Calculated properties

Calculations on BaY₂F₈ (BYF) [C2/m, no. 12] with r²SCAN yield a bulk modulus of 89 GPa.
With r²SCAN, we obtain for Rh₂Hf₃C₂ [I4/mmm, no. 139] a bulk modulus of 220 GPa.